DFT results

- Mg$_{2}$SnGeN$_{4}$ in Pc, No. 7, -1% uniaxial strain along [001]: HSE06@PBE calculated min. direct gap 3.010 eV
- Cd$_{4}$HgSe$_{5}$ in I$\bar{4}$m2, No. 119, +3% biaxial strain in the (100) plane: PBEsol energy difference ΔE with respect to the unstrained lattice 11.59 meV atom⁻¹, avg. in-plane stress (+ = tension) 2.271 GPa
- BiGaSe$_{2}$Te in R3m, No. 160: PBE+D3(BJ) average volume per atom 26.6 A^3/atom
- MoReS4 in P-6m2: PET-OMat-S (machine-learned potential) (remark: doubtful: it includes the strain energy of another functional's geometry) ΔH$_{f}$ -0.56 eV/atom
- Ir$_{4}$CoCu$_{4}$Al$_{7}$ in Cmm2, No. 35, -2.25% biaxial strain in the (100) plane: r²SCAN (remark: doubtful) energy difference ΔE with respect to the unstrained lattice 16.86 meV atom⁻¹, avg. in-plane stress (+ = tension) -9.236 GPa
- Ni$_{3}$BGe in I4/mcm, No. 140: PBE total magnetic moment per atom 0.00 μ_B/atom
- ZrVTa$_{2}$Ti$_{2}$C$_{6}$ in P3m1, No. 156, -2% biaxial strain in the (0001) plane: PBE density of states within about 0.4 eV of the Fermi energy 0.304 states/eV per atom
- PdNiSi in F-43m: PBEsol average volume per atom 14.1 A^3/atom